{"compound": "Sn2SiGeO8", "space_group": "Immm, orthorhombic", "method": "HSE06", "remark": "doubtful: it includes the strain energy of another functional's geometry", "energy of mixing from SnGeO4 and SnSiO4 in the Cmmm structure [meV/atom]": 4.061}